DFT results

[HSE06] galena (PbS) (Fm-3m), interstitial Pd: nearest-neighbor Pd-S distance (charge state 0) = 2.31 Å
[r2SCAN+rVV10] wurtzite CdS (P63mc), palladium at an interstitial site: nearest-neighbor Pd-S distance (charge state +2) = 2.67 Å, nearest-neighbor Pd-S distance (charge state 0) = 2.50 Å